formula  system  method  remark  stable charge state for EF from EV to EC in Si0.75Ge0.25 [e]
Si dangling bond (backed by two Ge and one Si) with added S near the interface of HfO2/SiO2 on Si0.75Ge0.25(001) strained to Si  0.6 Å inside Si0.75Ge0.25 from its lower (001) interface with SiO2 (interface 4)  HSE06  one site in one model; shallow levels aren't counted; a lower structure may be missing; the passivant also bonds to other atoms  -1
O dangling bond (backed by one Si) with added H near the interface of SiO2 on Si0.75Ge0.25(001) strained to Si  5.4 Å deep in a-SiO2, measured from interface 1  HSE06  one site in one model; shallow levels aren't counted; a lower structure may be missing  0.00